mBEEF predicts that monoclinic Sc₆Zr₃SO₂ (space group C2/m) has a volume of 19.2 Å³ per atom.